Simulation summary

(Ca, Ti)-codoped w-Al$_{0.67}$Sc$_{0.33}$N with Ca on 4.17% and Ti on 4.17% of cation sites, unstressed, disorder represented by a single Al$_{28}$Sc$_{16}$Ti$_{2}$Ca$_{2}$N$_{48}$ quasirandom cell | PBEsol | open-circuit LA velocity along c, v$_{L}$^D: 8.14 km s⁻¹
BMe3 adsorbed on fluorinated α-Al2O3(0001), with 15.3 bridging F per nm², not dissociated, surface concentration 0.73E14 cm-2 | RPBE-D3//r2SCAN+rVV10 (remark: not checked against measurements) | adsorbate binding energy E$_{b}$ (more negative = stronger binding): -0.32 eV
adsorbate-free Si(001)-(2×1), reaction SiH2Cl2(g) → SiHCl2* + H* (dissociative adsorption; SiHCl2 goes to the Ge atom and H to the Si atom) at the two atoms of one dimer (bare Si and bare Ge), surface supercell of 2.36 nm² | transition-state theory on r2SCAN+rVV10 (remark: this method missed its lab check on barriers) | log10[k(800 °C)/s⁻¹], starting from the adsorbed state: 10.4 | log10[k(1000 °C)/s⁻¹], starting from the adsorbed state: 10.6
reaction TiCl4(g) + 3/2 [AlCl3]2(g) + 13/2 H2(g) → Al3Ti(s) + 13 HCl(g) | rev-vdW-DF2 (remark: this method missed its lab check, putting depositions too far uphill) | ΔE$_{elec}$ of reaction: 14.09 eV | thermodynamic driving force as ΔG of reaction at 200 °C, each gas at 1 bar: 11.27 eV | thermodynamic driving force as ΔG of reaction at 300 °C, each gas at 1 bar: 10.68 eV | thermodynamic driving force as ΔG of reaction at 400 °C, each gas at 1 bar: 10.10 eV
gas-phase protolysis Ir(EtCp)(cod) + N2H4 → Ir(NH2NH)(cod) + EtCpH, EtCpH: 1-ethylcyclopentadiene, cod: 1,5-cyclooctadiene | PBE0-D3(BJ)//ωB97X-D3(BJ) (remark: the same calculation in ωB97M-V missed its lab check on activation energies; the saddle lies below the separated products) | enthalpic barrier at 298 K from infinitely separated reactants along the singlet reaction path: 112.5 kJ mol⁻¹
single H atom bound to the Ir(111) slab already carrying 1.2 C2H5C5H4 fragments per nm², A = 1.61 nm² | r2SCAN+rVV10//rev-vdW-DF2 (remark: the same calculation in rev-vdW-DF2 missed its lab check on clean surfaces; the clean surface's cell may differ in width) | change in E$_{ads}$ with respect to the pristine surface (positive = less strongly bound): 0.16 eV
the gas-phase dissociative electron attachment e⁻ + GaH(OH)2 → Ga(OH)2⁻ + H | B2GP-PLYP-D3(BJ)//ωB97X-D3(BJ) (remark: not checked against measurements) | thermochemical threshold E$_{th}$(0 K): 1.30 eV
bixbyite scandium oxide, point defect Mo$_{\mathrm{Sc}}$, 8a site, CN = 6 (O), d$_{avg}$ = 2.12 Å | HSE06 | zero-phonon line (ZPL) for electron capture at q = +2: 3.18 eV | reorganisation energy λ for electron capture by a centre of charge +2: 0.99 eV | average phonon energy for electron capture in charge state +2: 84 meV | lower bound on the electron–phonon coupling strength (Huang–Rhys S) for electron capture at defect charge +2: 11.9 | classical electron capture barrier ΔE$_{b}$ (initial charge +2): 1.20 eV | PL peak position for radiative electron capture by the +2 charge state: 2.18 eV